DFT results

formula & space group & method & result \\
\hline
Ta-Pd-Sn compound TaPd6Sn & P4/mmm, No. 123 & r2SCAN & volumetric mass density 12.45 g/cm^3; average nearest-neighbor distance 2.756 Å; unit cell dimension a 3.964 Å; lattice parameter c 7.962 Å; mean distance between the palladium site and the 12 closest atoms 2.807 Å \\
La2TeSeHF & Imm2, No. 44 & HSE06 & volumetric mass density 6.341 g/cm^3; average nearest-neighbor distance 2.676 Å; unit cell dimension a 4.195 Å; b-axis length 17.26 Å; lattice parameter c 7.297 Å; average distance from H to its 3 nearest neighbors 2.418 Å \\
TiWCAs & P6_3mc, No. 186 & r2SCAN & volumetric mass density 10.01 g/cm^3; average nearest-neighbor distance 2.268 Å; unit cell dimension a 3.234 Å; lattice parameter c 11.67 Å; mean distance between the tungsten site and the 3 closest atoms 2.160 Å \\
Ni-Rh-Al compound NiRhAl2 & I-4m2, No. 119 & r2SCAN & volumetric mass density 6.983 g/cm^3; average nearest-neighbor distance 2.496 Å; unit cell dimension a 3.530 Å; lattice parameter c 8.228 Å; mean distance between the rhodium site and the 12 closest atoms 2.639 Å \\
HfTi4S3Se7 & P3m1 & r2SCAN+D3(BJ) & volumetric mass density 5.207 g/cm^3; average nearest-neighbor distance 2.520 Å; unit cell dimension a 3.545 Å; lattice parameter c 29.86 Å; mean distance between the titanium site and the 6 closest atoms 2.511 Å \\
W3S5Se & P3m1, No. 156 & r2SCAN+D3(BJ) & volumetric mass density 7.949 g/cm^3; average nearest-neighbor distance 2.419 Å; unit cell dimension a 3.190 Å; lattice parameter c 18.75 Å; mean distance between the tungsten site and the 6 closest atoms 2.425 Å \\
cesium potassium silver antimonide (Cs3KAg2Sb2) & Pm, No. 6 & HSE06 & volumetric mass density 4.513 g/cm^3; average nearest-neighbor distance 3.272 Å; unit cell dimension a 6.900 Å; b-axis length 6.720 Å; lattice parameter c 7.420 Å; β (conventional cell) 106.4 degrees \\
MgTlInZnF6 & F-43m, No. 216 & HSE06 & volumetric mass density 6.161 g/cm^3; average nearest-neighbor distance 2.223 Å; unit cell dimension a 8.261 Å; average distance from Tl to its 12 nearest neighbors 2.921 Å; average distance from In to its 12 nearest neighbors 2.921 Å \\